## TiSi (Pnma), free-standing 0.82 nm diameter [001] nanowire, 18 atoms per repeat, as Ti9Si9
r2SCAN results
remark: magnetic here, unlike the bulk, perhaps spuriously; another spin state competes; another spin state is nearly tied, and may conduct very differently; a lower magnetic state may have been missed
minimum local magnetic moment (negative if antiparallel to the largest): -0.32 μB
Σμ_i over all atoms in the 18-atom cell: 0.29 μB